Q: What does ωB97M(2)//PBE0-D3(BJ) give for the gas-phase reaction Y(C5Me5)3 → Y(C5Me5)2 + C5Me5 (remark: not checked against measurements)?
A: The bond dissociation enthalpy (BDE) at 298 K is 229.1 kJ mol⁻¹.

Task: estimate the r²SCAN result for an O atom (bonded to 1 In and 2 Ga; 3.66 Å from the defect) at an O vacancy holding one H (charge +1; as H on metal; the missing O was bonded to 1 In and 3 Ga; nearest metals Ga at 2.1 Å, Ga at 2.1 Å, In at 2.2 Å, Ga at 2.4 Å and Ga at 3.2 Å) in amorphous indium gallium oxide with an atomic In:Ga ratio of 1:2 (remark: such values missed their lab check; a learned potential made the glass).
Answer: oxygen-17 quadrupolar coupling C_Q 4.41 MHz and asymmetry η_Q of the quadrupole coupling tensor 0.60

Task: estimate the LAK on r2SCAN geometries result for an O atom (bonded to 2 In, 1 Ga and 1 Zn; 3.58 Å from the defect) at an O vacancy holding two H (charge 0; as two H on metals; the missing O was bonded to 2 Ga and 2 Zn; nearest metals Ga at 1.8 Å, Zn at 2.1 Å, Ga at 2.7 Å, Zn at 2.7 Å and Zn at 3.6 Å) in amorphous InGaZnO4 of low density (5.24 g/cm³) (remark: such values missed their lab check; a learned potential made the glass; includes a lasting rearrangement of the glass).
Answer: oxygen-17 quadrupolar coupling C_Q 2.56 MHz

Q: What does PBE0-D3(BJ)//ωB97X-D3(BJ) give for the gas-phase DEA reaction WCl2(OH) + e⁻ → WCl(OH) + Cl⁻ (remark: not checked against measurements; a ground state's spin is unsure)?
A: The reaction threshold energy from thermochemistry at 0 K is 1.00 eV.

Task: estimate the transition-state theory on r2SCAN+rVV10 result for tetrakis(dimethylamido)hafnium adsorbed on bare WC(0001), ending in W (simulation cell cross-section 0.88 nm²) (remark: not checked against measurements).
Answer: Arrhenius parameter E_a of molecular desorption at 250 °C 3.98 eV, log10(ν_des / s⁻¹) for desorption of the intact molecule at 250 °C 24.2, decadic logarithm of the molecular desorption rate constant in s⁻¹ at 150 °C -23.2, decadic logarithm of the molecular desorption rate constant in s⁻¹ at 250 °C -14.2, decadic logarithm of the molecular desorption rate constant in s⁻¹ at 350 °C -8.0 and decadic logarithm of the molecular desorption rate constant in s⁻¹ at 450 °C -3.6

Task: estimate the PBEsol + Landauer transport result for the C11b MoSi2(110) / one sheet of graphene / C11b MoSi2(110) junction (layers listed bottom up, coincidence at 4:13:4 surface cells, strain ≤ 1.1%, successive twists 16° then 16° between close-packed directions, zigzag direction for the 2D sheet) (remark: the same calculation in r2SCAN missed its lab check on sharp joins of pure metals; an idealized interface; sensitive to the cell, as the crystal has few channels).
Answer: areal resistance 11.8 fΩ m², mean probability of electron backscattering at the interface 59.3 % and Landauer conductance per unit area 0.05007 ×10¹⁵ S/m²

Q: What does optB88-vdW//rev-vdW-DF2 give for CH2NC(a) → CHNC(a) + H(a) on the Co(0001) facet (remark: the same calculation in rev-vdW-DF2 missed its lab check)?
A: The barrier height from the adsorbed reactant to the transition state is 0.57 eV.

Q: What does LDA give for a SnS2 bilayer with antiparallel layers shifting laterally from AbC AcB to AbC BaC stacking order (P = 2 GPa along the layer normal, ABC notation starting at the bottom, uppercase for anion sites) (remark: the same calculation in r2SCAN+rVV10 missed its lab check)?
A: The domain wall (DW) width (shear type, Frenkel-Kontorova estimate) is 2.27 nm.

Q: What does HSE06 on r2SCAN geometries give for an O atom (bonded to 1 In and 3 Zn; 3.24 Å from the defect) at an O vacancy holding one H (charge +1; as H on metal; the missing O was bonded to 1 In, 1 Ga and 1 Zn; nearest metals Ga at 2.0 Å, Zn at 2.3 Å, In at 2.7 Å, Zn at 3.3 Å and Zn at 3.5 Å) in amorphous In-Ga-Zn oxide (In:Ga:Zn = 1:3:6) (remark: such values missed their lab check; a learned potential made the glass; includes a lasting rearrangement of the glass)?
A: The oxygen-17 quadrupolar coupling C_Q is 2.33 MHz.

Q: What does r2SCAN-D4//ωB97X-D3(BJ) give for gas-phase dissociative attachment (e + SnCl3(NCO) → NCO⁻ + SnCl3) (remark: not checked against measurements)?
A: The reaction threshold energy from thermochemistry at 0 K is -0.06 eV.

Q: What does LAK ΔSCF on r2SCAN geometries give for an O atom (neighbours Ga at 1.91 Å (which has 4 O), Ga at 1.91 Å (4 O), Zn at 2.08 Å (4 O), In at 2.31 Å (5 O)) in amorphous In-Ga-Zn-O (In:Ga:Zn = 1:1:4) (sample 2, generated by quenching, no defect introduced) (remark: not checked against measurements; a learned potential made the glass)?
A: The ΔE_B(O 1s) with respect to the pristine-film O average is 0.85 eV.

Q: What does ωB97M(2) with measured sublimation enthalpies give for the reaction Ir(C2H4)2(acac)(g) + 35/4 O2(g) → Ir(s) + 7 CO2(g) + 2 CO(g) + 4 H2(g) + 7/2 H2O(g) (acac: acetylacetonate) (remark: the same calculation in ωB97M-V missed its lab check)?
A: The reaction enthalpy at 298 K is -35.78 eV.

Q: What does RPBE//rev-vdW-DF2 give for WCl4 adsorbed on W(110) (remark: the same calculation in rev-vdW-DF2 missed its lab check)?
A: The adsorption energy E_ads (negative = bound) is -3.36 eV and the ΔE_f (vs. W(s), HCl(g), H2(g)) is -3.40 eV.

Task: estimate the r2SCAN+rVV10 result for a surface Ru atom (bonded to O and 9 Ru, and to Cl of the adsorbate; 1.1 Å below the adsorbate-free surface's top heavy atom; one of 4 alike) beside reacted GeCl4 (split into Cl2Ge (on O and Ru) and 2 × Cl (on Ru)) on 0.25 ML O(hcp)/Ru(0001)-(2×2) (θ = 0.99 nm⁻²) (remark: other products may be lower).
Answer: ruthenium–oxygen bond length 2.03 Å, shortest Ru-Ru bond distance 2.60 Å, d_max(Ru–Ru) 2.83 Å and bond length between surface Ru and adsorbate Cl 2.47 Å

Task: estimate the HSE06 (partly with r2SCAN force constants) + T-matrix and Boltzmann transport result for the point defect O_As in ZB gallium monoarsenide (neutral charge state, spin S = 1/2, off-site relaxation of oxygen, concentration 1x10^20 cm^-3) (remark: the same calculation in r2SCAN missed its lab check; leaves out scattering by the defect's spin or reorientation).
Answer: average inverse relaxation time for phonon-defect scattering at 0.5 THz 0.093 ns⁻¹, average inverse relaxation time for phonon-defect scattering at 1 THz 2.3 ns⁻¹, average inverse relaxation time for phonon-defect scattering at 1.5 THz 33 ns⁻¹, average inverse relaxation time for phonon-defect scattering at 2 THz 65 ns⁻¹, average inverse relaxation time for phonon-defect scattering at 3 THz 68 ns⁻¹ and average inverse relaxation time for phonon-defect scattering at 4 THz 12 ns⁻¹

Q: What does r2SCAN+rVV10 give for HfCl4 adsorbed on clean Cu(110) surface (simulation cell cross-section 1.08 nm²)?
A: The nearest-neighbour distance from the molecule's Hf to surface Cu is 2.73 Å, the nearest-neighbour distance from the molecule's Cl to surface Cu is 2.32 Å, the maximum Hf-Cl bond elongation upon adsorption is 7 % and the net molecular charge in the adsorbed state (Bader partitioning) is -0.41 e.